PBE+D3(BJ) predicts that BiSbSeTe2 [Pm, No. 6] has a lattice parameter a of 7.336 Å, a unit-cell edge length b of 4.252 Å, a lattice parameter c of 10.17 Å and a conventional unit-cell parameter β of 103.1 deg.